We ran r2SCAN on In8AlGaAs10 (Cm) and found that its volume is 27.2 Å3/atom.
When C₃GeSi (Imm2, no. 44) (2.5 GPa) is calculated with PBEsol, the volume is 9.8 Å3/atom.
When LiZrRhPb intermetallic (F4̄3m, no. 216) is calculated with PBEsol+DMFT, the theoretical energy band gap is 1.19 eV.
When MnFe₈Pt₃ intermetallic (P2/m, no. 10) is calculated with PET-OMat-S (machine-learned potential) (remark: not the ground state), the lowest q = 0 optical phonon frequency ν_opt (minus sign if imaginary) is 43.06 cm-1.
When Ge₂IrPtSi₂ (R3̄m, no. 166) (+1.2% (0001) biaxial strain) is calculated with TM, the mean density of states in a window of roughly ±0.2 eV centred on E_F is 0.222 states/eV per atom.
When the molybdenum vanadium oxide Mo₃VO₈ (Pmm2, no. 25) is calculated with HSE06 (remark: doubtful), the theoretical energy band gap is 0.00 eV.
When TaWMo2Se8 (Imm2) is calculated with rev-vdW-DF2, the mean density of states in a window of roughly ±0.4 eV centred on E_F is 0.302 states/eV per atom.
We ran PBEsol0 on Cu₂GeMgSe₄ (I4̄2m, no. 121) and found that its theoretical energy band gap is 1.76 eV.
We ran r2SCAN on the lutetium tantalum oxide Lu₆TaO₁₂ (R3̄, no. 148) (-2% (0001) biaxial strain) and found that its mean density of states in a window of roughly ±0.4 eV centred on E_F is 0.433 states/eV per atom, its strain energy per atom is 12.46 meV atom⁻¹ and its average in-plane normal stress (+ tensile, − compressive) is -7.593 GPa.
We ran MACE-MPA-0 (machine-learned potential) on Mo₂Ir₃Au₃ intermetallic (Pmmn, no. 59) and found that its lowest q = 0 optical phonon frequency ν_opt (minus sign if imaginary) is 62.68 cm-1.
When Cu₇Ag intermetallic (Fm3̄m, no. 225) is calculated with HSE06 (remark: without LO-TO splitting), the highest phonon wavenumber at q = 0 (without LO–TO splitting) is 242 cm-1.
When C12H28NiP2Se4 (P21/c) (at 4.5 GPa) is calculated with HSE06, the electron band mass is 2.04 m_0.
When FNiO₂ (C222₁, no. 20) is calculated with PBEsol, the E_f is -0.76 eV/atom.
We ran vdW-DF2 on NOTi₄ (I4₁md, no. 109) and found that its theoretical energy band gap is 0.00 eV.
We ran rVV10 on InSbTe₂ (R3m, no. 160) (remark: without LO-TO splitting) and found that its highest phonon wavenumber at q = 0 (without LO–TO splitting) is 134 cm-1.
We ran PBEsol on In₄K₄Po₃Te (Cm, no. 8) and found that its volume is 37.7 Å3/atom.
When Mo₂Al₃ intermetallic (I4/mmm, no. 139) is calculated with HSE06, the theoretical energy band gap is 0.00 eV.
We ran LDA on Ni₄Cd₃Al intermetallic (I4/mmm, no. 139) (at the lattice parameters of Pd₄Cd₃Al) and found that its mean density of states in a window of roughly ±0.2 eV centred on E_F is 0.571 states/eV per atom.
When Co2Cu5Ni5 (C2/m) is calculated with EAM (force field), the volume is 11.3 Å3/atom.
When Ti₄Mo₃ intermetallic (Cm, no. 8) (+2% (010) biaxial strain) is calculated with r2SCAN, the lattice parameter a is 10.24 angstrom, the unit-cell edge length b is 3.125 angstrom, the length of lattice vector c is 7.333 angstrom, the calculated density is 6.870 g/cm³, the avg. NN distance r_NN is 2.664 angstrom and the shortest Mo–X distance (X in the first shell) is 2.591 angstrom.
We ran MACE-MPA-0 (machine-learned potential) on the tungsten palladium silicide WPdSi (Pnma, no. 62) (remark: doubtful: it relaxed to a cell whose proportions differ from the given one's by over 8%) and found that its volume is 13.9 Å3/atom.
When the sodium zinc bismuth arsenide Na₂Zn₂BiAs (P4̄m2, no. 115) is calculated with SevenNet-l3i5 (machine-learned potential) (remark: without LO-TO splitting), the highest phonon wavenumber at q = 0 (without LO–TO splitting) is 180 cm-1.
When the lead aluminum zirconium oxide PbAl₂ZrO₆ (Amm2, no. 38) is calculated with TASK, the theoretical energy band gap is 4.50 eV.
When La7YO12 (Pm) (at 6 GPa) is calculated with r2SCAN, the lattice parameter a is 6.156 angstrom, the unit-cell edge length b is 3.523 angstrom, the length of lattice vector c is 13.60 angstrom, the calculated density is 7.056 g/cm³, the avg. NN distance r_NN is 2.378 angstrom and the shortest Y–X distance (X in the first shell) is 2.305 angstrom.